LAK + Landauer transport run on asymmetric 61.9° grain boundary (1 -5 5)/(-7 -1 1) (Σ17) in fluorite NiSi2 (remark: the same calculation in r2SCAN missed its lab check on pure metals' clean boundaries) finished: area-specific resistance = 4.23 fΩ m², average reflection probability R for electrons incident from the (1 -5 5) grain = 69.3 %, average reflection probability R for electrons incident from the (-7 -1 1) grain = 67.8 %, Landauer conductance divided by cross-sectional area = 0.1619 ×10¹⁵ S/m²
LAK + Landauer transport run on bcc Mo(110) / 6 atomic planes of O-terminated monoclinic MoO2(010) / bcc Mo(110) junction, layers given from bottom to top, coincidence supercell of 12:3:12 surface cells, strain ≤ 2.8%, close-packed directions rotated by 12° then 12° from one crystal to the next (remark: the same calculation in r2SCAN missed its lab check on sharp joins of pure metals; an idealized interface; a layer is distorted or partly rebuilt; a lower structure may exist) finished: area-specific resistance = 3.49 fΩ m², mean electron reflectivity = 79.8 %, Landauer conductance divided by cross-sectional area = 0.2289 ×10¹⁵ S/m²
LAK + Landauer transport run on the asymmetric 46.8° grain boundary (1 -12 8)/(14 -3 2) (Σ19) in bcc Mo (remark: the same calculation in r2SCAN missed its lab check) finished: area-specific resistance = 1.00 fΩ m², average reflection probability R for electrons incident from the (1 -12 8) grain = 53.0 %, average reflection probability R for electrons incident from the (14 -3 2) grain = 54.8 %, Landauer conductance divided by cross-sectional area = 0.5385 ×10¹⁵ S/m²
PBEsol + Landauer transport run on C54 TiSi2(001) / 7.7 O atoms per nm² / bcc Mo(110) junction, written from lowest layer to highest, supercell of 4:11 surface cells, strained by no more than 2%, each crystal's close-packed rows at 13° to those just beneath, a-axis shortest, c-axis longest (remark: the same calculation in r2SCAN missed its lab check on sharp joins of pure metals; an idealized interface; a lower structure may exist) finished: area-specific resistance = 3.18 fΩ m², mean electron reflection probability 1 − ⟨T⟩, incident from the bottom TiSi2 lead = 58.5 %, average reflection probability R for electrons incident from the upper Mo side = 81.5 %, Landauer conductance divided by cross-sectional area = 0.2202 ×10¹⁵ S/m²
r2SCAN + Landauer transport run on hcp Os bicrystal boundary of symmetric tilt type, GB plane (11-26), tilt axis [1-100] (remark: this method missed its lab check; may not be converged) finished: area-specific resistance = 0.768 fΩ m², mean electron reflectivity = 53.3 %, Landauer conductance divided by cross-sectional area = 0.6946 ×10¹⁵ S/m²
r2SCAN + Landauer transport run on the Σ13 (320)[001] symmetric tilt grain boundary in bcc Ta (remark: this method missed its lab check) finished: area-specific resistance = 0.601 fΩ m², mean electron reflectivity = 50.9 %, Landauer conductance divided by cross-sectional area = 0.8470 ×10¹⁵ S/m²
PBEsol + Landauer transport run on hcp Re bicrystal boundary of symmetric tilt type, GB plane (22-43), tilt axis [1-100] (remark: the same calculation in r2SCAN missed its lab check) finished: area-specific resistance = 0.945 fΩ m², mean electron reflectivity = 53.6 %, Landauer conductance divided by cross-sectional area = 0.5675 ×10¹⁵ S/m²
LAK + Landauer transport run on Σ21 (541)[-111] symmetric tilt grain boundary in bcc W (remark: the same calculation in r2SCAN missed its lab check) finished: area-specific resistance = 1.61 fΩ m², mean electron reflectivity = 53.5 %, Landauer conductance divided by cross-sectional area = 0.3317 ×10¹⁵ S/m²
PBEsol + spin-orbit coupling + Landauer transport run on fcc Ir(111)/Ir(111) interface with 12.1 × 10¹⁴ H atoms/cm² between the two sides, stack order bottom → top, close-packed atomic rows parallel, both electrodes aligned (remark: the same calculation in r2SCAN missed its lab check on sharp joins of pure metals; an idealized interface) finished: area-specific resistance = 0.311 fΩ m², mean electron reflectivity = 36.0 %, Landauer conductance divided by cross-sectional area = 1.158 ×10¹⁵ S/m²
PBEsol + Landauer transport run on fcc Cu(111)/Cu(111) interface with 3 × 10¹⁴ C atoms/cm² between the two sides, stack order bottom → top, close-packed atomic rows parallel, both electrodes aligned (remark: the same calculation in r2SCAN missed its lab check on sharp joins of pure metals; an idealized interface) finished: area-specific resistance = 0.303 fΩ m², mean electron reflectivity = 25.2 %, Landauer conductance divided by cross-sectional area = 0.8335 ×10¹⁵ S/m²
LAK + Landauer transport run on the (120) twin boundary in MnP-type NiSi (remark: the same calculation in r2SCAN missed its lab check on pure metals' clean boundaries) finished: area-specific resistance = 1.79 fΩ m², mean electron reflectivity = 51.2 %, Landauer conductance divided by cross-sectional area = 0.2856 ×10¹⁵ S/m²
PBEsol + Landauer transport run on Σ5 (430)/(100)[001] asymmetric tilt grain boundary in bcc Nb (remark: the same calculation in r2SCAN missed its lab check; may depend on the cell's size) finished: area-specific resistance = 0.595 fΩ m², average reflection probability R for electrons incident from the (430) grain = 52.7 %, average reflection probability R for electrons incident from the (100) grain = 54.0 %, Landauer conductance divided by cross-sectional area = 0.8962 ×10¹⁵ S/m²
r2SCAN + Landauer transport run on Σ15 (5-12)[11-2] symmetric tilt grain boundary in CsCl-type NiAl (remark: this method missed its lab check on pure metals' clean boundaries) finished: area-specific resistance = 0.546 fΩ m², mean electron reflectivity = 35.6 %, Landauer conductance divided by cross-sectional area = 0.6526 ×10¹⁵ S/m²
PBEsol + Landauer transport run on the Σ19 (331)[1-10] symmetric tilt grain boundary in rock-salt TiN (remark: the same calculation in r2SCAN missed its lab check on pure metals' clean boundaries; its magnetic state is unsure) finished: area-specific resistance = 0.910 fΩ m², mean electron reflectivity = 53.9 %, Landauer conductance divided by cross-sectional area = 0.5921 ×10¹⁵ S/m²
LAK + Landauer transport run on Σ7 (21-30)[0001] symmetric tilt grain boundary in AlB2-type TiB2 (remark: the same calculation in r2SCAN missed its lab check on pure metals' clean boundaries) finished: area-specific resistance = 2.42 fΩ m², mean electron reflectivity = 46.7 %, Landauer conductance divided by cross-sectional area = 0.1927 ×10¹⁵ S/m²
r2SCAN + Landauer transport run on the Σ17 (410)[001] symmetric tilt grain boundary in fcc Al (remark: this method missed its lab check) finished: area-specific resistance = 0.323 fΩ m², mean electron reflectivity = 31.9 %, Landauer conductance divided by cross-sectional area = 0.9886 ×10¹⁵ S/m²
PBEsol + spin-orbit coupling + Landauer transport run on Ir2Si-terminated MnP-type IrSi(101) / 7.3 F atoms per nm² / Ir2Si-terminated MnP-type IrSi(101) junction, layers from bottom to top, close-packed rows in parallel, the two leads related by a twin (remark: the same calculation in r2SCAN missed its lab check on sharp joins of pure metals; an idealized interface; may not be converged; a lower structure may exist) finished: area-specific resistance = 8.70 fΩ m², mean electron reflectivity = 68.4 %, Landauer conductance divided by cross-sectional area = 0.07868 ×10¹⁵ S/m²
r2SCAN + Landauer transport run on C11b WSi2 grain boundary (asymmetric, 47°, planes (-3 7 -6)/(-3 1 -6)) (remark: this method missed its lab check on pure metals' clean boundaries; a lower structure may exist; sensitive to the cell, as the crystal has few channels) finished: area-specific resistance = 24.8 fΩ m², average reflection probability R for electrons incident from the (-3 7 -6) grain = 77.7 %, average reflection probability R for electrons incident from the (-3 1 -6) grain = 79.4 %, Landauer conductance divided by cross-sectional area = 0.03173 ×10¹⁵ S/m²
r2SCAN + Landauer transport run on B20 CoSi(001) / 7 atomic planes of N-terminated rock-salt TiN(111) / B20 CoSi(001) junction, layers given from bottom to top, coincidence supercell of 5:12:5 surface cells, strain ≤ 2.4%, close-packed directions rotated by 7° then 7° from one crystal to the next (remark: this method missed its lab check on sharp joins of pure metals; an idealized interface; may not be converged; sensitive to the cell, as the crystal has few channels) finished: area-specific resistance = 71.7 fΩ m², mean electron reflectivity = 82.1 %, Landauer conductance divided by cross-sectional area = 0.01145 ×10¹⁵ S/m²
PBEsol + Landauer transport run on Σ17 (223)[1-10] symmetric tilt grain boundary in CsCl-type RhAl (remark: the same calculation in r2SCAN missed its lab check on pure metals' clean boundaries) finished: area-specific resistance = 2.95 fΩ m², mean electron reflectivity = 56.0 %, Landauer conductance divided by cross-sectional area = 0.1900 ×10¹⁵ S/m²
PBEsol + spin-orbit coupling + Landauer transport run on Σ3 (111)[1-10] symmetric tilt grain boundary in rock-salt TaC (remark: the same calculation in r2SCAN missed its lab check on pure metals' clean boundaries) finished: area-specific resistance = 0.774 fΩ m², mean electron reflectivity = 46.8 %, Landauer conductance divided by cross-sectional area = 0.6040 ×10¹⁵ S/m²
r2SCAN + Landauer transport run on L12 Al3Sc(111) / 6 atomic planes of rock-salt TiN(001) / L12 Al3Sc(111) junction, layer sequence from the bottom, lattice-matched with 3:10:3 surface cells, maximum strain of 2.3%, close-packed rows unrotated, leads aligned with each other (remark: this method missed its lab check on sharp joins of pure metals; an idealized interface) finished: area-specific resistance = 4.57 fΩ m², mean electron reflectivity = 71.2 %, Landauer conductance divided by cross-sectional area = 0.1559 ×10¹⁵ S/m²
PBEsol + spin-orbit coupling + Landauer transport run on interface between N-terminated rocksalt TiN(111) and fcc Ir(111), from bottom to top, interface supercell of 13:16 surface cells, strain no more than 0.4%, close-packed rows 14° off those of the crystal before (remark: the same calculation in r2SCAN missed its lab check on sharp joins of pure metals; an idealized interface) finished: area-specific resistance = 1.47 fΩ m², mean electron reflection probability 1 − ⟨T⟩, incident from the bottom TiN lead = 64.4 %, average reflection probability R for electrons incident from the upper Ir side = 74.3 %, Landauer conductance divided by cross-sectional area = 0.4711 ×10¹⁵ S/m²
LAK + Landauer transport run on the C11b MoSi2(110) / 11.3 N atoms per nm² / C11b MoSi2(110) junction, listed from the bottom up, close-packed rows parallel (remark: the same calculation in r2SCAN missed its lab check on sharp joins of pure metals; an idealized interface; sensitive to the cell, as the crystal has few channels; a lower structure may exist) finished: area-specific resistance = 42.2 fΩ m², mean electron reflectivity = 81.5 %, Landauer conductance divided by cross-sectional area = 0.01931 ×10¹⁵ S/m²